crystal & space group & system & theory & result \\
\hline
α-cristobalite SiO2 & P41212 & Pt substituting for Si, 1 in 8 & TASK & net magnetic moment of the simulation cell (spin only) 2 Bohr magnetons; largest single-site spin moment (m_max) 0.989 Bohr magnetons \\
ordered PuSe₀.₂₅S₀.₇₅ & Pm-3m, cubic & neutral plutonium monovacancy (VPu) (next to 6 S), 32-atom cell & DFT (LDA) & density of states N(E) averaged over approximately E_F ± 0.4 eV 2.776 states/eV per atom; near-E_F spin polarization 88.73 %; net magnetic moment of the simulation cell (spin only) 81.98 Bohr magnetons; largest single-site spin moment (m_max) 4.822 Bohr magnetons \\